BaCdH$_{2}$O$_{2}$F$_{2}$ in Pm
functional: r2SCAN+D3(BJ)-ATM
formation energy from the elements: -2.19 eV per atom

Fr2Rb6Te3Se in Fmm2
functional: GGA-PBEsol
formation energy from the elements: -0.98 eV per atom

Tl$_{5}$P$_{3}$S$_{3}$ in Pmm2
functional: PET-OMat-S (machine-learned potential)
formation energy from the elements: 0.09 eV per atom

CaGe$_{2}$Ir$_{2}$ in I4/mmm
functional: rSCAN
formation energy from the elements: -0.52 eV per atom

KIrF$_{6}$ in R$\bar{3}$m
functional: LAK
remark: doubtful: it includes the strain energy of another functional's geometry
formation energy from the elements: -2.22 eV per atom

SrCa$_{2}$In$_{3}$Bi$_{6}$ in C2/m
functional: vdW-DF-cx
formation energy from the elements: -0.51 eV per atom

Li$_{2}$MgHgBi$_{2}$ in P$\bar{4}$m2
functional: GGA-PBEsol
formation energy from the elements: -0.30 eV per atom

InAsO$_{4}$ in Cmmm
functional: LDA
formation energy from the elements: -1.46 eV per atom
experiment: InAsO4 (phase not stated): formation enthalpy = -233.8 kcal/mol (298 K)

HfZr$_{2}$Ni in P4/mmm
functional: RPA@r2SCAN
formation energy from the elements: -0.17 eV per atom

Ga$_{5}$N$_{2}$P$_{3}$ in R3m
functional: PET-MAD-S 1.6 (machine-learned potential)
formation energy from the elements: -0.34 eV per atom

KAgGeCl$_{6}$ in F$\bar{4}$3m
functional: GGA-PBEsol
formation energy from the elements: -0.95 eV per atom

Au$_{4}$SnPbSb$_{4}$ in C2/m
functional: PET-OMAD-S (machine-learned potential)
formation energy from the elements: -0.03 eV per atom

CdSbO$_{2}$F in P2$_{1}$/m
functional: MS-PBEl
remark: doubtful: it includes the strain energy of another functional's geometry
formation energy from the elements: -1.44 eV per atom

AlSnSe2 in I4/mcm
functional: AM05
formation energy from the elements: -0.56 eV per atom

RbGaPH in P6$_{3}$mc
functional: mBEEF
formation energy from the elements: -0.44 eV per atom

Li$_{2}$InGaS$_{4}$ in I$\bar{4}$
functional: MACE-MPA-0 (machine-learned potential)
formation energy from the elements: -1.00 eV per atom